DFT results

r²SCAN run on NaMo3O8 (Amm2) finished: formation energy = -2.10 eV per atom
r²SCAN+rVV10 run on LiMgAgSi (F-43m) finished: magnetic moment = 0.00 μB per atom
r²SCAN+rVV10 run on LiIn3Ta2O6 (P6_3/mcm) finished: density = 7.46 g/cm³, energy above competing phases = 144 meV/atom, cohesive energy = 5.77 eV/atom, states at Fermi level = 0.20 per eV per atom
r²SCAN run on NaMgF3 (Pnma), temperature: 300 finished: lattice thermal conductivity in its best direction at 300 K by the Boltzmann equation in r2SCAN = 3.88 W/(m K), mean lattice thermal conductivity with one isotope of each element at 300 K by the Boltzmann equation in r2SCAN = 3.80 W/(m K), share of the heat-carrying phonons' scattering that is by four-phonon collisions at 300 K by the Boltzmann equation in r2SCAN = 20.0 %, free path beyond which half of the heat is carried at 300 K by the Boltzmann equation in r2SCAN = 8.0 nm, lattice thermal conductivity along a at 300 K by the Boltzmann equation in r2SCAN = 3.59 W/(m K), lattice thermal conductivity along b at 300 K by the Boltzmann equation in r2SCAN = 3.84 W/(m K)
r²SCAN run on Be2AlNbO6 (R-3) finished: shear modulus = 136 GPa, Young's modulus = 340 GPa
at 0 K, the Pockels tensor run on Ni2In-type CaF2 (P6_3/mmc) finished: largest clamped Pockels coefficient r = 0.00 pm/V, largest clamped n³r over the permittivity along the field = 0.00 pm/V, clamped n³r in the best direction = 0.0 pm/V
r²SCAN run on AlS (Imm2) finished: bulk modulus = 35 GPa
r²SCAN run on KAsP2O7 (P-1) finished: formation energy = -2.12 eV per atom
r²SCAN run on Zn7InCrSn3ON11 (Pmn2_1), (010)-oriented surface, spin-unpolarized finished: surface energy = 0.87 J/m²
r²SCAN run on Si2Te3 (C2), (001)-oriented surface finished: surface energy = 0.04 J/m²
r²SCAN run on ZnBe2O3 (I-4m2) finished: theoretical band gap = 3.80 eV
Meep, on r²SCAN run on V3MoN4 (P-6m2) finished: wire-grid extinction ratio at 365 nm = 43.4 dB, wire-grid transmittance at 365 nm = 62 %
rev-vdW-DF2 run on ZrMo2O8 (C2/m) finished: magnetic moment = 0.00 μB per atom
phonons alone in r²SCAN, at 300 K run on Ti6B2C3O2 (R-3m) finished: mean free path of electrons at 300 K in r2SCAN = 9.3 nm
r²SCAN+D4 run on IrSbTe (P2_13) finished: magnetic moment = 0.00 μB per atom
DD-r²SCANH with spin-orbit coupling run on CuSi2BP4 (I-42m) finished: theoretical band gap = 1.45 eV